| Compound | Symmetry | Theory | Atomic volume [Å³ per atom] |
|---|---|---|---|
| SrTiF6 | Fm-3m | r2SCAN0 | 19.4 |
| AlHfIr₄Li₂ | #141 | PBE | 14.2 |
| Cs3Sc2Br9 | P-3m1 | r2SCAN+rVV10 | 33.5 |
| Br₆MnRb₂Ti | #51 | r2SCAN+U+rVV10 | 30.6 |
| As₂Cs₂Ni | #51 | r²SCAN | 35.9 |
| BaGe₂Rh₂ | #14 | r²SCAN | 21.8 |
| Ag2FeO3 | C2 | r²SCAN | 12.8 |
| KMn₃O₆ | #40 | r²SCAN | 14.0 |